First-principles data

r2SCAN run on (10-11) SrNi2Ge surface in P63/mmc, no. 194, terminated by a half-occupied layer of Ge over Ni finished: E_surf = 1.4 J m-2
r²SCAN with HSE06 band edges run on SrZn2(AsO4)2 in P21/c, no. 14, Li substituting for Sr finished: zero-phonon line (ZPL) for electron capture at q = 0 = 3.52 eV, lattice reorganization energy λ (e⁻ capture, initial q = 0) = 1.21 eV, mean phonon energy of the q → q − 1 electron-capture transition with q = 0 = 59 meV, Huang–Rhys factor (lower bound) for electron capture in the 0 charge state = 20.7, classical electron capture barrier for charge state 0 = 1.10 eV, photoluminescence peak energy for radiative recombination of a conduction-band electron with the defect in charge state 0 = 2.31 eV
r²SCAN+rVV10 run on defect chalcopyrite zinc aluminum telluride, neutral Al vacancy, Wyckoff 2c, x = 0, y = 0.5, z = 0.25, aluminum-rich finished: defect formation energy (no ionic relaxation) = 3.82 eV, ΔM_net = 1 μ_B
r²SCAN with HSE06 band edges run on Ag3PS4 (silver tetrathiophosphate) in Pmn21, no. 31, Ag vacancy, at (0.22, 0.3, 0.45) on the 4b Wyckoff position finished: (0/-1) charge transition level above the VBM = 0.14 eV, (0/-1) charge transition level below the CBM = 2.10 eV
r2SCAN run on LaIr2Zn2 in P4/mmm, no. 123, neutral Ir vacancy, in the iridium-rich limit finished: formation energy E_f = 1.4 eV
r2SCAN run on (001) Mn3Sn2 surface in Pnma, no. 62, terminated by Sn over Mn finished: average surface stress (f_xx + f_yy)/2 (positive in tension) = 0.4 N/m
r²SCAN with HSE06 band edges run on NaVO2F2 in P21, no. 4, H interstitial (remark: further charges may be stable) finished: no. of unpaired electrons for defect charge +1 = 0.00, no. of unpaired electrons for defect charge 0 = 1
r²SCAN+rVV10 run on (10-110) TlErS2 surface in R-3m, no. 166, terminated by S over TlEr finished: change in distance of the outermost S atoms from the slab midplane on relaxation = -0.09 angstrom
r²SCAN+rVV10 run on CsBiGeS4 in P21/c, (100) surface, ending in BiS2 over S finished: change in distance of the outermost Bi atoms from the slab midplane on relaxation = -0.33 angstrom
HSE06 run on Cu2MgSiS4 in I-42m, Cu vacancy finished: (0/-1) charge transition level above the VBM = 0.22 eV, (0/-1) charge transition level below the CBM = 2.75 eV
r2SCAN run on Fe2P-type Mn2P in P-62m, (10-10) surface, ending in Mn over P, Mn and MnP finished: WF = 4.2 eV
HSE06 run on α-aluminium oxide, Si substituting for Al neighboring an Al vacancy (remark: Si_Al–v_Al can rearrange into a lower defect; v_Al can rearrange into a lower defect) finished: binding energy of the complex (positive = bound) for E_F = E_v + E_g/2 = 1.62 eV, binding energy of the complex (positive = bound) for neutral defects = 7.20 eV